Simulation summary

r2SCAN run on Cr3Si-type AlNb₃, spin-paired calculation finished: atomic volume = 17.4 A^3/atom
r2SCAN+rVV10 run on PuRhBi [Pnma] finished: largest local moment = 4.83 μB, saturation magnetization = 0.00 T, absolute value of the spin polarization at EF = 0.00 %, energy gain of the FM state over the most stable alternative spin configuration = -56 meV per magnetic atom
r2SCAN run on monoclinic Pd₆Sr₂Ge [C2/m] finished: total magnetic moment per atom = 0.00 Bohr magnetons per atom
a hydrogen-like model (on r2SCAN+rVV10's band mass) run on InAl2As3 [Cc], C on As's site (remark: a hydrogen-like estimate) finished: C defect level depth (deepest level) = 0.04 eV, C acceptor level above the valence band maximum = 0.04 eV
r2SCAN, against HSE06's band edges run on δ′-SrSiO₃, Si-site Ti (TiSi) finished: donor level below the CBM = 5.36 eV, acceptor ionization energy = 5.26 eV, depth ΔE of the deepest defect level from the closer of Ec and Ev = 1.25 eV
r2SCAN+rVV10 run on monoclinic CrTe₅ [P2/m] finished: exfoliation energy = 23.35 meV/Å^2
r2SCAN+U run on double perovskite WNiCa₂O₆(101̄) slab finished: surface energy per unit area = 1.23 J/m²
HSEsol run on In3Al8Sb12As [P1] finished: total magnetic moment per atom = 0.00 Bohr magnetons per atom
r2SCAN+rVV10 run on Sc5Te3 [P63/mcm] finished: calculated bandgap = 0.00 eV
r2SCAN run on tetragonal AuPd₆Zr [P4/mmm] finished: atomic volume = 15.8 A^3/atom
band alignment in G0W0 (on r2SCAN's bands) run on tetragonal MoCaO₄(100) slab [I4₁/amd] finished: quasiparticle ionisation energy (IE) from G_0W_0 = 9.45 eV, EA (G0W0, most stable surface) = 2.98 eV
r2SCAN+rVV10 run on Ti5Sb3 [Pnma] (remark: the magnetic order is undecided) finished: largest local moment = 0.31 μB, saturation magnetization = 0.00 T, absolute value of the spin polarization at EF = 0.00 %